Simulation summary

Compound & Space group & System & Theory & Remark & Result \\
\hline
2H-niobium(IV) telluride & - & - & rVV10 & - & elastic modulus C33 55.76 GPa; elastic modulus C44 7.76 GPa; VRH Poisson's ratio 0.299 \\
Ga₃AlB₂N₆ & Cm, no. 8 & - & LDA & doubtful & harmonic mean of the directional hole effective masses 0.858 m0 \\
Nb4S5Se3 & P3m1 & - & GFN1-xTB (tight binding) & - & V/N 16.5 Å³ per atom \\
HfV₂Si₃ & Cmmm, no. 65 & - & PET-OMAD-S (machine-learned potential) & - & V/N 14.1 Å³ per atom \\
CuPt₂FeO₄ & C2/m, no. 12 & biaxially strained by +3% in the (010) plane & PET-OMat-S (machine-learned potential) & - & strain energy per atom 22.15 meV/atom; mean in-plane stress σ∥ (positive = tensile) 10.08 GPa \\
WPCl & P6̄m2, no. 187 & - & PBEsol & - & electronic density of states near the Fermi level (within about 0.2 eV) 0.672 states/eV per atom \\
LaZr₃Si₄ & Pm, no. 6 & biaxially strained by -1.5% in the (001) plane & PBE & - & V/N 19.4 Å³ per atom \\
MgZnSe2 & R-3m & - & PET-OMat-S (machine-learned potential) & without LO-TO splitting & ω_max(Γ) 252 cm⁻¹ \\
CsRbCd₂F₆ & Fm3̄m, no. 225 & +1% strain applied along the [111] axis & PBE & - & CBM effective mass 0.42 m0 \\
NbC2 & P6/mmm & on the lattice of NbB2 & revPBE & - & electronic density of states near the Fermi level (within about 0.2 eV) 0.529 states/eV per atom; ⟨vF⟩ 7.362 10⁵ m/s \\
SiO₂ (silicon(IV) oxide) & Imma, no. 74 & biaxially strained by +1.6% in the (100) plane & non-SCC DFTB (tight binding) & - & strain energy per atom 5.362 meV/atom; mean in-plane stress σ∥ (positive = tensile) 3.048 GPa \\
HfSc₃N₄ & Pm3̄m, no. 221 & -1.5% strain applied along the [001] axis & PBE & - & V/N 11.4 Å³ per atom \\